{"formula": "amorphous InGaZnO4", "case": "H atom (neighbours Ga at 1.56 Å (which has 3 O); nearest O at 2.45 and 2.49 Å) at an O vacancy holding two H (charge +1; as one H on metal and a hydroxyl; the missing O was bonded to 1 In and 2 Ga; nearest metals Ga at 2.0 Å, Ga at 2.2 Å, In at 2.3 Å, Zn at 2.9 Å and Zn at 3.0 Å)", "xc": "LAK on r²SCAN geometries", "remark": "not checked against measurements; a learned potential made the glass; it may ionize in a larger cell; this form is never the stable one in HSE06", "one-third of the trace of the ¹H hyperfine tensor [MHz]": 29.4, "A_min(¹H) (hyperfine principal value of smallest magnitude) [MHz]": 25.0, "¹H HFCC (intermediate-magnitude principal component) [MHz]": 26.2, "strongest principal hyperfine coupling to the hydrogen-1 nucleus [MHz]": 37.0}